- RbNiInCl6 (P312, No. 149), neutral interstitial In, 27-atom cell: PBEsol net spin moment of the cell 5 μB, largest spin moment on one atom 1.302 μB